{"formula": "KICl2", "sg": "P63/mmc", "case": "(11-20) surface, 12.5 Å film", "xc": "r2SCAN", "surface energy per unit area [J/m²]": 0.1}
{"formula": "Ta2Ge(100) slab", "sg": "Pnma, orthorhombic", "case": "d_slab = 13.6 Å", "xc": "r2SCAN+SOC", "remark": "doubtful: it includes the strain energy of another functional's geometry", "surface energy per unit area [J/m²]": 3.1}
{"formula": "Ni2AgCuIn8(110) slab", "sg": "P422, tetragonal", "case": "d_slab = 13.9 Å", "xc": "r2SCAN+rVV10", "surface energy per unit area [J/m²]": 0.8}
{"formula": "cubic CeO2(111) slab", "case": "d_slab = 12.5 Å", "measured": "CeO2 (Fm-3m): mean surface energy = 1.16 J/m² (surface enthalpy, anhydrous surface, averaged over facets, calorimetry on nanoparticles)", "xc": "r2SCAN", "surface energy per unit area [J/m²]": 0.9}
{"formula": "IrSiTe(010) slab", "sg": "P21/c, monoclinic", "case": "d_slab = 12.5 Å", "xc": "PET-OMat-S (machine-learned potential)", "surface energy per unit area [J/m²]": 1.3}
{"formula": "Y3PtPd2Sn3(10-10) slab", "sg": "P-62m, hexagonal", "case": "d_slab = 6.4 Å", "xc": "PBEsol", "surface energy per unit area [J/m²]": 1.4}
{"formula": "CuZnTe2(11-20) slab", "sg": "P3m1, trigonal", "case": "d_slab = 6.2 Å", "xc": "r2SCAN+rVV10", "remark": "doubtful: it includes the strain energy of another functional's geometry", "surface energy per unit area [J/m²]": 0.5}
{"formula": "CoCu3Al4", "sg": "P4/mmm", "case": "(110) surface, 10.3 Å film", "xc": "PBEsol", "surface energy per unit area [J/m²]": 1.4}
{"formula": "MgCoGe", "sg": "P4/nmm", "case": "(100) surface, 17.3 Å film", "xc": "MACE-MPA-0 (machine-learned potential)", "surface energy per unit area [J/m²]": 1.2}
{"formula": "PtNi5", "sg": "P4/mmm", "case": "(110) surface, 7.3 Å film", "xc": "optPBE-vdW", "remark": "doubtful: it includes the strain energy of another functional's geometry", "surface energy per unit area [J/m²]": 2.1}
{"formula": "SrZnGa", "sg": "P63/mmc", "case": "(11-20) surface, 4.5 Å film", "xc": "HISS+SOC", "remark": "doubtful: it includes the strain energy of another functional's geometry", "surface energy per unit area [J/m²]": 0.8}
{"formula": "Cs3K2AgSb2(11-20) slab", "sg": "R-3m, rhombohedral", "case": "d_slab = 9.3 Å", "xc": "PBEsol", "surface energy per unit area [J/m²]": 0.3}
{"formula": "Ag3Al7(110) slab", "sg": "C2/m, monoclinic", "case": "d_slab = 5.8 Å", "xc": "PET-OMAD-S (machine-learned potential)", "surface energy per unit area [J/m²]": 0.9}
{"formula": "Pb2SeTe(100) slab", "sg": "Pmn21, orthorhombic", "case": "d_slab = 11.1 Å", "xc": "r2SCAN", "surface energy per unit area [J/m²]": 0.4}
{"formula": "Li2EuGeS4(100) slab", "sg": "I-42m, tetragonal", "case": "d_slab = 6.5 Å", "xc": "HISS", "remark": "doubtful: it includes the strain energy of another functional's geometry", "surface energy per unit area [J/m²]": 0.4}
{"formula": "YWN3(010) slab", "sg": "C2/m, monoclinic", "case": "d_slab = 3.6 Å", "xc": "MS-PBEl", "remark": "doubtful: it includes the strain energy of another functional's geometry", "surface energy per unit area [J/m²]": 1.0}
{"formula": "HfZr2TiN4(110) slab", "sg": "P4mm, tetragonal", "case": "d_slab = 9.0 Å", "xc": "HSE06", "remark": "doubtful: it includes the strain energy of another functional's geometry", "surface energy per unit area [J/m²]": 1.5}
{"formula": "NbPdGa(110) slab", "sg": "I4mm, tetragonal", "case": "d_slab = 8.2 Å", "xc": "r2SCAN", "surface energy per unit area [J/m²]": 1.8}
{"formula": "CuGeAsS(11-20) slab", "sg": "R3m, rhombohedral", "case": "d_slab = 3.8 Å", "xc": "HSE06", "remark": "doubtful: it includes the strain energy of another functional's geometry", "surface energy per unit area [J/m²]": 0.4}
{"formula": "NaAlSi(100) slab", "sg": "P4/nmm, tetragonal", "case": "d_slab = 10.3 Å", "xc": "r2SCAN", "surface energy per unit area [J/m²]": 0.7}
{"formula": "MAX-phase V2GaC(11-20) slab", "case": "d_slab = 4.4 Å", "xc": "r2SCAN+SOC", "remark": "doubtful: it includes the strain energy of another functional's geometry", "surface energy per unit area [J/m²]": 2.5}
{"formula": "WPtNi(100) slab", "sg": "I4mm, tetragonal", "case": "d_slab = 5.4 Å", "xc": "MACE-MPA-0 (machine-learned potential)", "surface energy per unit area [J/m²]": 2.2}
{"formula": "NbRuNiAl", "sg": "F-43m", "case": "(110) surface, 6.4 Å film", "xc": "PBEsol", "surface energy per unit area [J/m²]": 2.1}
{"formula": "Ag3Cu(100) slab", "sg": "P4/nmm, tetragonal", "case": "d_slab = 7.1 Å", "xc": "PET-OMAD-S (machine-learned potential)", "surface energy per unit area [J/m²]": 1.3}
{"formula": "Sc5MoN6(010) slab", "sg": "C2/m, monoclinic", "case": "d_slab = 4.7 Å", "xc": "r2SCAN", "surface energy per unit area [J/m²]": 2.9}
{"formula": "Hf4C2SbAs(11-20) slab", "sg": "P-6m2, hexagonal", "case": "d_slab = 8.4 Å", "xc": "r2SCAN+D3(BJ)-ATM", "remark": "doubtful: it includes the strain energy of another functional's geometry", "surface energy per unit area [J/m²]": 2.2}
{"formula": "Ti2TaW2Mo4(001) slab", "sg": "C2/m, monoclinic", "case": "d_slab = 20.1 Å", "xc": "r2SCAN+SOC", "remark": "doubtful: it includes the strain energy of another functional's geometry", "surface energy per unit area [J/m²]": 2.7}
{"formula": "Ga3AlP2Sb2", "sg": "R3m", "case": "(11-20) surface, 4.1 Å film", "xc": "SevenNet-0 (machine-learned potential)", "surface energy per unit area [J/m²]": 0.3}
{"formula": "Zr5C2N3", "sg": "I4/mmm", "case": "(110) surface, 4.6 Å film", "xc": "MACE-MPA-0 (machine-learned potential)", "surface energy per unit area [J/m²]": 1.7}
{"formula": "Pt5NiCu6", "sg": "Immm", "case": "(001) surface, 17.1 Å film", "xc": "HSE06", "remark": "doubtful: it includes the strain energy of another functional's geometry", "surface energy per unit area [J/m²]": 1.8}
{"formula": "FeHgO(100) slab", "sg": "C2/m, monoclinic", "case": "d_slab = 4.3 Å", "xc": "HSE06", "remark": "doubtful: it includes the strain energy of another functional's geometry", "surface energy per unit area [J/m²]": 0.3}
{"formula": "Nb2W3Mo4(11-20) slab", "sg": "P-3m1, trigonal", "case": "d_slab = 4.5 Å", "xc": "r2SCAN+SOC", "remark": "doubtful: it includes the strain energy of another functional's geometry", "surface energy per unit area [J/m²]": 3.0}